Compound & Space group & System & Functional & Remark & Result \\
\hline
B2 Ba1 Hf1 O6 & R-3c, No. 167 & Si dopant on a B site ($\mathrm{Si_{B}}$) & r2SCAN with HSE06 band edges & - & zero-phonon energy for hole capture at a centre of charge 0 3.70 eV; relaxation energy E$_{rel}$ (hole capture, initial charge 0) 1.95 eV; average phonon energy for hole capture in charge state 0 54 meV; lower limit of the Huang-Rhys parameter for hole capture at q = 0 36.3; ΔE$_b$ (classical, nonradiative hole capture, q = 0) 0.39 eV; free-to-bound emission peak (radiative hole capture, initial q = 0) 1.75 eV \\
S2 Sr3 Te1 & Immm, No. 71 & Te monovacancy ($\mathrm{V_{Te}}$) & r2SCAN+rVV10 with HSE06 band edges & further charges may be stable & zero-phonon line (ZPL) for electron capture at q = +2 1.66 eV; Franck-Condon shift d$_{FC}$ for capture of an electron by a center of charge +2 0.46 eV; mean phonon energy of the q → q − 1 electron-capture transition with q = +2 22 meV; lower bound on the electron–phonon coupling strength (Huang–Rhys S) for electron capture at defect charge +2 20.9; classical ΔE$_b$ for nonradiative electron capture at charge +2 0.76 eV; free-to-bound emission peak (radiative electron capture, initial q = +2) 1.19 eV \\